## PtTl2 (space group I4/mcm), at the r2SCAN equilibrium geometry
PBEsol results
ballistic conductance per area (across the (001) plane): 0.412 ×10¹⁵ S/m²
ballistic conductance per area (across the (100) plane): 0.516 ×10¹⁵ S/m²
ballistic conductance per area (across the (110) plane): 0.489 ×10¹⁵ S/m²
ballistic conductance per area (across the (101) plane): 0.435 ×10¹⁵ S/m²
ballistic conductance per area (across the (111) plane): 0.460 ×10¹⁵ S/m²

## BCoW (space group Pnma), r2SCAN cell and atomic positions, with c > a > b
HSE06 results
ballistic conductance per area (across the (001) plane): 0.170 ×10¹⁵ S/m²
ballistic conductance per area (across the (100) plane): 0.172 ×10¹⁵ S/m²
ballistic conductance per area (across the (010) plane): 0.239 ×10¹⁵ S/m²
ballistic conductance per area (across the (110) plane): 0.226 ×10¹⁵ S/m²
ballistic conductance per area (across the (101) plane): 0.178 ×10¹⁵ S/m²
ballistic conductance per area (across the (011) plane): 0.234 ×10¹⁵ S/m²

## BiZr (space group Cmcm), r2SCAN-optimized geometry with lattice parameters a < b < c
HSE06 results
ballistic conductance per area (across the (111) plane): 0.239 ×10¹⁵ S/m²

## FeB-type titanium monoboride
RPBE results
remark: not checked against measurements
ballistic conductance per area (across the (001) plane): 0.550 ×10¹⁵ S/m²
ballistic conductance per area (across the (100) plane): 0.510 ×10¹⁵ S/m²
ballistic conductance per area (across the (010) plane): 1.01 ×10¹⁵ S/m²
ballistic conductance per area (across the (110) plane): 0.926 ×10¹⁵ S/m²
ballistic conductance per area (across the (101) plane): 0.527 ×10¹⁵ S/m²
ballistic conductance per area (across the (011) plane): 0.882 ×10¹⁵ S/m²

## NaS2Sn (space group R-3m), at the r2SCAN equilibrium geometry
PBEsol results
remark: the lattice has imaginary phonons at 295 K in one or more functionals
ballistic conductance per area (across the (0001) plane): 0.264 ×10¹⁵ S/m²
ballistic conductance per area (across the (10-10) plane): 0.428 ×10¹⁵ S/m²
ballistic conductance per area (across the (11-20) plane): 0.430 ×10¹⁵ S/m²
ballistic conductance per area (across the (10-11) plane): 0.421 ×10¹⁵ S/m²

## β′-AgMg, at the r2SCAN equilibrium geometry
r2SCAN results
ballistic conductance per area (across the (001) plane): 0.791 ×10¹⁵ S/m²
ballistic conductance per area (across the (110) plane): 0.798 ×10¹⁵ S/m²
ballistic conductance per area (across the (111) plane): 0.849 ×10¹⁵ S/m²

## CaGePt (space group Pnma), r2SCAN cell and atomic positions, with c > a > b
PBEsol results
ballistic conductance per area (across the (001) plane): 0.402 ×10¹⁵ S/m²
ballistic conductance per area (across the (100) plane): 0.329 ×10¹⁵ S/m²
ballistic conductance per area (across the (010) plane): 0.488 ×10¹⁵ S/m²
ballistic conductance per area (across the (110) plane): 0.457 ×10¹⁵ S/m²
ballistic conductance per area (across the (101) plane): 0.407 ×10¹⁵ S/m²
ballistic conductance per area (across the (011) plane): 0.481 ×10¹⁵ S/m²

## Pd2Sb (space group Cmc21), r2SCAN structure, axes a < c < b
LAK results
ballistic conductance per area (across the (111) plane): 0.275 ×10¹⁵ S/m²

## lacunar spinel GaSe8Ta4, at the r2SCAN equilibrium geometry
LAK results
ballistic conductance per area (across the (001) plane): 0.165 ×10¹⁵ S/m²
ballistic conductance per area (across the (110) plane): 0.156 ×10¹⁵ S/m²
ballistic conductance per area (across the (111) plane): 0.151 ×10¹⁵ S/m²

## LaCu2Ge2 (space group I4/mmm), r2SCAN structure
HSE06 results
ballistic conductance per area (across the (001) plane): 0.506 ×10¹⁵ S/m²
ballistic conductance per area (across the (100) plane): 0.458 ×10¹⁵ S/m²
ballistic conductance per area (across the (110) plane): 0.437 ×10¹⁵ S/m²
ballistic conductance per area (across the (101) plane): 0.473 ×10¹⁵ S/m²
ballistic conductance per area (across the (111) plane): 0.450 ×10¹⁵ S/m²

## Bi3Ni (space group Pnma), r2SCAN cell and atomic positions, with c > a > b
PBEsol results
remark: without dispersion, so weakly bound layers or chains may lie too far apart
ballistic conductance per area (across the (001) plane): 0.260 ×10¹⁵ S/m²
ballistic conductance per area (across the (100) plane): 0.242 ×10¹⁵ S/m²
ballistic conductance per area (across the (010) plane): 0.462 ×10¹⁵ S/m²
ballistic conductance per area (across the (110) plane): 0.436 ×10¹⁵ S/m²
ballistic conductance per area (across the (101) plane): 0.252 ×10¹⁵ S/m²
ballistic conductance per area (across the (011) plane): 0.445 ×10¹⁵ S/m²

## NbRh (space group P2/m)
RPBE results
remark: not checked against measurements; the lattice has imaginary phonons at 295 K in one or more functionals
ballistic conductance per area (across the (111) plane): 1.01 ×10¹⁵ S/m²
ballistic conductance per area (mean over all planes): 0.951 ×10¹⁵ S/m²

## 1H-CaAlSi (space group P-6m2), r2SCAN structure
r2SCAN results
ballistic conductance per area (across the (0001) plane): 0.292 ×10¹⁵ S/m²
ballistic conductance per area (across the (10-10) plane): 0.428 ×10¹⁵ S/m²
ballistic conductance per area (across the (11-20) plane): 0.424 ×10¹⁵ S/m²
ballistic conductance per area (across the (10-11) plane): 0.396 ×10¹⁵ S/m²

## CGaV2 (space group P63/mmc)
r2SCAN with spin–orbit coupling results
remark: not checked against measurements
ballistic conductance per area (across the (0001) plane): 0.432 ×10¹⁵ S/m²
ballistic conductance per area (across the (10-10) plane): 0.698 ×10¹⁵ S/m²
ballistic conductance per area (across the (11-20) plane): 0.695 ×10¹⁵ S/m²
ballistic conductance per area (across the (10-11) plane): 0.696 ×10¹⁵ S/m²
ballistic conductance per area (mean over all planes): 0.632 ×10¹⁵ S/m²

## Hg2Mg (space group I4/mmm), at the r2SCAN equilibrium geometry
HSE06 results
ballistic conductance per area (across the (001) plane): 0.487 ×10¹⁵ S/m²
ballistic conductance per area (across the (100) plane): 0.612 ×10¹⁵ S/m²
ballistic conductance per area (across the (110) plane): 0.627 ×10¹⁵ S/m²
ballistic conductance per area (across the (101) plane): 0.607 ×10¹⁵ S/m²
ballistic conductance per area (across the (111) plane): 0.628 ×10¹⁵ S/m²

## PbS6Ta3 (space group P63/mcm), at the r2SCAN equilibrium geometry
HSE06 results
ballistic conductance per area (across the (0001) plane): 0.0532 ×10¹⁵ S/m²
ballistic conductance per area (across the (10-10) plane): 0.241 ×10¹⁵ S/m²
ballistic conductance per area (across the (11-20) plane): 0.243 ×10¹⁵ S/m²
ballistic conductance per area (across the (10-11) plane): 0.229 ×10¹⁵ S/m²

## NaPd3Si2 (space group Imm2), r2SCAN structure, axes c < a < b
r2SCAN with spin–orbit coupling results
ballistic conductance per area (across the (001) plane): 0.252 ×10¹⁵ S/m²
ballistic conductance per area (across the (100) plane): 0.222 ×10¹⁵ S/m²
ballistic conductance per area (across the (010) plane): 0.266 ×10¹⁵ S/m²
ballistic conductance per area (across the (110) plane): 0.255 ×10¹⁵ S/m²
ballistic conductance per area (across the (101) plane): 0.256 ×10¹⁵ S/m²
ballistic conductance per area (across the (011) plane): 0.260 ×10¹⁵ S/m²

## MgRu2Sc3 (space group P4/mmm), at the r2SCAN equilibrium geometry
r2SCAN with spin–orbit coupling results
ballistic conductance per area (across the (001) plane): 0.553 ×10¹⁵ S/m²
ballistic conductance per area (across the (100) plane): 0.521 ×10¹⁵ S/m²
ballistic conductance per area (across the (110) plane): 0.591 ×10¹⁵ S/m²
ballistic conductance per area (across the (101) plane): 0.568 ×10¹⁵ S/m²
ballistic conductance per area (across the (111) plane): 0.605 ×10¹⁵ S/m²

## CPbTi2 (space group P63/mmc)
LAK results
remark: not checked against measurements
ballistic conductance per area (across the (0001) plane): 0.278 ×10¹⁵ S/m²
ballistic conductance per area (across the (10-10) plane): 0.706 ×10¹⁵ S/m²
ballistic conductance per area (across the (11-20) plane): 0.702 ×10¹⁵ S/m²
ballistic conductance per area (across the (10-11) plane): 0.700 ×10¹⁵ S/m²
ballistic conductance per area (mean over all planes): 0.599 ×10¹⁵ S/m²

## rocksalt niobium monocarbide (space group Fm-3m), at the r2SCAN equilibrium geometry
LAK results
ballistic conductance per area (across the (001) plane): 0.919 ×10¹⁵ S/m²
ballistic conductance per area (across the (110) plane): 1.05 ×10¹⁵ S/m²
ballistic conductance per area (across the (111) plane): 1.11 ×10¹⁵ S/m²

## anyuiite (AuPb2), at the r2SCAN equilibrium geometry
LAK results
ballistic conductance per area (across the (001) plane): 0.469 ×10¹⁵ S/m²
ballistic conductance per area (across the (100) plane): 0.505 ×10¹⁵ S/m²
ballistic conductance per area (across the (110) plane): 0.526 ×10¹⁵ S/m²
ballistic conductance per area (across the (101) plane): 0.482 ×10¹⁵ S/m²
ballistic conductance per area (across the (111) plane): 0.501 ×10¹⁵ S/m²

## B2NbNi (space group Pnma), r2SCAN cell and atomic positions, with c > a > b
r2SCAN results
ballistic conductance per area (across the (111) plane): 0.347 ×10¹⁵ S/m²

## LaPtAl (space group Pnma), r2SCAN structure, axes b < a < c
r2SCAN results
ballistic conductance per area (across the (001) plane): 0.210 ×10¹⁵ S/m²
ballistic conductance per area (across the (100) plane): 0.262 ×10¹⁵ S/m²
ballistic conductance per area (across the (010) plane): 0.253 ×10¹⁵ S/m²
ballistic conductance per area (across the (110) plane): 0.275 ×10¹⁵ S/m²
ballistic conductance per area (across the (101) plane): 0.245 ×10¹⁵ S/m²
ballistic conductance per area (across the (011) plane): 0.246 ×10¹⁵ S/m²

## L12 scandium trialuminide, at the r2SCAN equilibrium geometry
HSE06 results
ballistic conductance per area (across the (001) plane): 0.577 ×10¹⁵ S/m²
ballistic conductance per area (across the (110) plane): 0.565 ×10¹⁵ S/m²
ballistic conductance per area (across the (111) plane): 0.540 ×10¹⁵ S/m²

## Ga3Nb5 (space group I4/mcm), at the r2SCAN equilibrium geometry
r2SCAN results
ballistic conductance per area (across the (001) plane): 0.441 ×10¹⁵ S/m²
ballistic conductance per area (across the (100) plane): 0.254 ×10¹⁵ S/m²
ballistic conductance per area (across the (110) plane): 0.255 ×10¹⁵ S/m²
ballistic conductance per area (across the (101) plane): 0.426 ×10¹⁵ S/m²
ballistic conductance per area (across the (111) plane): 0.411 ×10¹⁵ S/m²

## BPd3 (space group Pnma), at the r2SCAN equilibrium geometry, lattice constants ordered c < a < b
r2SCAN results
ballistic conductance per area (across the (001) plane): 0.613 ×10¹⁵ S/m²
ballistic conductance per area (across the (100) plane): 0.451 ×10¹⁵ S/m²
ballistic conductance per area (across the (010) plane): 0.607 ×10¹⁵ S/m²
ballistic conductance per area (across the (110) plane): 0.526 ×10¹⁵ S/m²
ballistic conductance per area (across the (101) plane): 0.560 ×10¹⁵ S/m²
ballistic conductance per area (across the (011) plane): 0.630 ×10¹⁵ S/m²

## Au4CaCd2 (space group I4/mmm), at the r2SCAN equilibrium geometry
HSE06 results
ballistic conductance per area (across the (001) plane): 0.484 ×10¹⁵ S/m²
ballistic conductance per area (across the (100) plane): 0.518 ×10¹⁵ S/m²
ballistic conductance per area (across the (110) plane): 0.503 ×10¹⁵ S/m²
ballistic conductance per area (across the (101) plane): 0.485 ×10¹⁵ S/m²
ballistic conductance per area (across the (111) plane): 0.492 ×10¹⁵ S/m²

## B4Mg2Ru5 (space group Pbam), at the r2SCAN equilibrium geometry, lattice constants ordered c < a < b
HSE06 results
ballistic conductance per area (across the (111) plane): 0.370 ×10¹⁵ S/m²

## L12 LaTl3 (space group Pm-3m), at the r2SCAN equilibrium geometry
HSE06 results
ballistic conductance per area (across the (001) plane): 0.556 ×10¹⁵ S/m²
ballistic conductance per area (across the (110) plane): 0.561 ×10¹⁵ S/m²
ballistic conductance per area (across the (111) plane): 0.552 ×10¹⁵ S/m²

## CsCl-type AlOs
RPBE results
remark: not checked against measurements
ballistic conductance per area (across the (001) plane): 1.23 ×10¹⁵ S/m²
ballistic conductance per area (across the (110) plane): 1.33 ×10¹⁵ S/m²
ballistic conductance per area (across the (111) plane): 1.36 ×10¹⁵ S/m²
ballistic conductance per area (mean over all planes): 1.32 ×10¹⁵ S/m²

## Mo3B2 (space group P4/mbm), r2SCAN structure
HSE06 results
ballistic conductance per area (across the (001) plane): 0.806 ×10¹⁵ S/m²
ballistic conductance per area (across the (100) plane): 0.893 ×10¹⁵ S/m²
ballistic conductance per area (across the (110) plane): 0.861 ×10¹⁵ S/m²
ballistic conductance per area (across the (101) plane): 0.802 ×10¹⁵ S/m²
ballistic conductance per area (across the (111) plane): 0.809 ×10¹⁵ S/m²

## CsCl-type AgLa, at the r2SCAN equilibrium geometry
r2SCAN results
remark: the lattice has imaginary phonons at 295 K in one or more functionals
ballistic conductance per area (across the (001) plane): 0.576 ×10¹⁵ S/m²
ballistic conductance per area (across the (110) plane): 0.620 ×10¹⁵ S/m²
ballistic conductance per area (across the (111) plane): 0.647 ×10¹⁵ S/m²